First-principles data

Within r2SCAN, a (010)-oriented TiAg₂Cu₃Al₄ surface in #8 (t_film = 4.1 Å) is found to have a mean nearest-neighbor separation of 2.537 angstrom, an extent of the slab's atomic coordinates along the surface normal of 3.009 angstrom and a separation of the closest pair of atoms of 2.427 angstrom.

Within HSE12, a Pb-for-Ag substitution in CsAgO in #139 (sublattice concentration 1/12) is found to have a calculated widest band gap in the vicinity of the Fermi level of 1.844 eV, a calculated gap between the highest occupied and lowest unoccupied levels of 1.226 eV, a total spin magnetic moment of the cell of 1 μ_B and a maximum atom-resolved spin moment of 0.077 μ_B.

Within PBEsol+U, Te substituting for Si in C40 CrSi2 in P6222 (1 in 18) (remark: doubtful: the moment doesn't fit the electron count, so bands are partly filled on this k-mesh) is found to have a total spin magnetic moment of the cell of 13.59 μ_B and a maximum atom-resolved spin moment of 1.984 μ_B.

Within HSE06, the neutral Ni vacancy in La₂NiN₂ in #139 (25-atom cell, μi = μi(pure element)) (remark: doubtful: it includes the strain energy of another functional's geometry) is found to have a defect formation enthalpy ΔHf of 1.49 eV.

Within r2SCAN, P substituting for O in Ba2LaTaO6 in R-3 (1 in 18) is found to have a total spin magnetic moment of the cell of 1 μ_B and a maximum atom-resolved spin moment of 0.523 μ_B.

MnPd₄ in #87 was studied in PBEsol (remark: not the ground state; without LO-TO splitting), where its top zone-centre optical mode equals 211 cm-1.

Within r2SCAN, Ag₃Al in #15 is found to have a volume of 16.7 Å³/atom.

The (11-20) surface of AgCu2 in P3112 (8.4 Å film) was studied in PBEsol, where its surface formation energy equals 1.49 J m-2.

Within r²SCAN+SOC, Ta substituting for Hf in HfNi2Si2 in I4/mmm (1 in 9) is found to have an average DOS within approximately ±0.4 eV of the Fermi level of 0.508 states/eV per atom.

Within WC, a Te-for-O substitution in zinc blende ZnO (sublattice concentration 1/16) is found to have a calculated widest band gap in the vicinity of the Fermi level of 0.239 eV and a calculated gap between the highest occupied and lowest unoccupied levels of 0.239 eV. In experiments on undoped ZnO (zinc blende, F-43m), the band gap is 3.27 eV.

Within PBEsol, BaCaSrFeO₆ in #82 is found to have a mass density of 5.036 g cm⁻³, a mean nearest-neighbor separation of 2.036 angstrom, a mean interatomic distance between barium and its 12 nearest neighbouring atoms of 2.946 angstrom and a mean interatomic distance between calcium and its 12 nearest neighbouring atoms of 2.924 angstrom.

Within MACE-MPA-0 (machine-learned potential), ZrCo₅NiSi₆ in #35 is found to have a volume of 12.1 Å³/atom.

Within PBEsol, IrCo₅Al₆ in #65 is found to have an average DOS within approximately ±0.4 eV of the Fermi level of 0.454 states/eV per atom, a Voigt–Reuss–Hill shear modulus of 117.7 GPa, a modulus of elasticity (Hill average) of 295.5 GPa, a νH of 0.256, a polycrystalline P-wave velocity of 6.824 km s⁻¹ and a polycrystalline transverse sound velocity of 3.909 km s⁻¹.

a (001)-oriented BaSr₂Pd surface in #63 (t_film = 10.4 Å) was studied in r²SCAN+SOC, where its average DOS within approximately ±0.2 eV of the Fermi level equals 0.851 states/eV per atom.

A neutral Ga vacancy (site 5 of 5) in Ga8PAs7 in Pmm2 (32-atom cell) was studied in HLE17, where its calculated widest band gap in the vicinity of the Fermi level equals 0.425 eV and its calculated gap between the highest occupied and lowest unoccupied levels equals 0.000 eV.

Neutral Zn on the La site in La₂ZnGe in #225 (32-atom cell, μi = μi(pure element)) was studied in r²SCAN+D3(BJ), where its defect formation enthalpy ΔHf equals 1.36 eV.

Within r²SCAN+SOC, a Br-for-Se substitution in La₃Se₄ in #220 (sublattice concentration 1/16) is found to have an average DOS within approximately ±0.4 eV of the Fermi level of 0.693 states/eV per atom.

A Mn-for-Mg substitution in rock salt MgSe (sublattice concentration 1/27) was studied in PBEsol, where its total spin magnetic moment of the cell equals 5 μ_B and its maximum atom-resolved spin moment equals 4.376 μ_B.

Within MACE-MPA-0 (machine-learned potential), the neutral O vacancy (site 2 of 2) in Ti₆C₂NO₃ in #12 (36-atom cell, μi = μi(pure element)) is found to have a defect formation enthalpy ΔHf of 5.15 eV.

Within PBEsol, an As-for-P substitution in Ba₈Pd₃P in #166 (sublattice concentration 1/4) is found to have a substitution energy of -0.02 eV.

Within r2SCAN, the neutral Bi vacancy in YAg₉Bi₂ in #2 (simulation box of 36 atoms) is found to have an avg. 1NN radial relaxation around the defect (+ outward, − inward) of -0.026 angstrom and a largest host-atom relaxation distance of 0.410 angstrom.

Fe₈Co₂Pd₄CuNi in #139 was studied in MACE-MPA-0 (machine-learned potential), where its Voigt–Reuss–Hill shear modulus equals 62.09 GPa, its modulus of elasticity (Hill average) equals 164.7 GPa, its highest Γ-point phonon frequency of the simulation cell equals 219.3 cm-1, its energy of mixing ΔE_mix (reference states: Fe₄CoPd₂Ni and Fe₄CoPd₂Cu, both in space group P4/mmm) equals -0.446 meV per atom, its νH equals 0.326 and its polycrystalline P-wave velocity equals 5.172 km s⁻¹.

Within HSE06, the neutral O vacancy (site 6 of 7) in H₂Ti₆O₁₃ in #12 (42-atom cell, μi = μi(pure element)) is found to have a defect formation enthalpy ΔHf of 5.41 eV.

Within HISS, the neutral Ga vacancy (4-fold site) in Ba₂Pt₄Ga₃Sb in #21 (simulation box of 30 atoms) is found to have an average DOS within approximately ±0.4 eV of the Fermi level of 0.345 states/eV per atom.